luzonite-type Ga0.75Al0.25As, Y substitutional on Al (Y_{Al}), alloy with an ordered atomic arrangement by hybrid DFT (HSE06) → nearest-neighbor Y-As distance (charge state 0) 2.72 Å, off-centre displacement of the Y atom at charge 0 0.04 Å
ordered AlSb0.5As0.5 [P-4m2], Y substitutional on Al (Y_{Al}), alloy with an ordered atomic arrangement by DD-RSH-CAM → nearest-neighbor Y-As distance (charge state 0) 2.75 Å, off-centre displacement of the Y atom at charge 0 0.28 Å